Computed values

## intermetallic Ti6RhPd5 in Immm
DFT-r2SCAN results
nearest neighbours (Ti–Rh): 2.72 Å
nearest neighbours (Ti–Pd): 2.74 Å

## potassium tantalum chloride KTaCl6 in C2/c
r²SCAN+rVV10 results
elastic constant (C46): -2.7 GPa

## NiBrCl in Pmn21
DFT-HSE06 results
sizes of the largest moments within atomic spheres (Ni): 1.66 μB
sizes of the largest moments within atomic spheres (Br): 0.15 μB
sizes of the largest moments within atomic spheres (Cl): 0.13 μB

## yttrium nickel ruthenium phosphide YNiRuP2 in I-4m2
DFT-r2SCAN results
field gradient Vzz (Ru): -2.51 ×10²¹ V/m²
field gradient's asymmetry (Ru): 0.00
quadrupole coupling size (Ru): 27.9 MHz
highest NQR line (Ru): 8.36 MHz
field gradient Vzz (P): 4.95 ×10²¹ V/m²
field gradient's asymmetry (P): 0.41

## intermetallic Pd12PtAu3 in P4/mmm
DFT-r2SCAN results
states at Fermi level with spin-orbit coupling: 1.22 per eV per atom

## CsS4Sb2 in P-1
r²SCAN+rVV10 results
mean Bader basin volume (Cs): 35.3 Å³
mean Bader basin volume (Sb): 23.5 Å³
mean Bader basin volume (S): 28.7 Å³

## lithium neptunium oxide Li2NpO3 in Cmmm
r²SCAN+U results
sizes of spin moments (with spin-orbit coupling, Np): 2.47 μB

## BrCuH2KO6Se2 in P2/c
DFT-r2SCAN results
energy of formation: -1.04 eV/atom

## Bi2SbTe3 in P-3m1
r²SCAN+rVV10 results
mean Bader charge (Bi): 0.40 e
mean Bader charge (Sb): 0.60 e
mean Bader charge (Te): -0.47 e

## CrLi4O12Po2Sb in P1
DFT-r2SCAN results
field gradient Vzz (Cr): 4.50 ×10²¹ V/m²
field gradient's asymmetry (Cr): 0.65
quadrupole coupling size (Cr): 16.3 MHz
highest NQR line (Cr): 8.71 MHz
field gradient Vzz (Sb): -9.00 ×10²¹ V/m²
field gradient's asymmetry (Sb): 0.07

## lithium silver magnesium chloride Li2Ag2MgCl6 in C2/m
DFT-r2SCAN results
mean electron mass: 0.44 m_e

## MgPtCm2O6 in P2_1/c
DFT-r2SCAN results
hole mass (normal to the bc plane): 3.0 m_e
hole mass (along b): 3.5 m_e
hole mass (along c): 4.6 m_e